[DFT (PBEsol)] tetragonal AuBaSn₃(100) surface (space group No. 107), 7.5-Å-thick slab: surface energy γ = 0.57 J/m^2
[SG4] orthorhombic LaO₂(100) surface (space group No. 71), 11.1-Å-thick slab (remark: doubtful: it includes the strain energy of another functional's geometry): surface energy γ = 1.09 J/m^2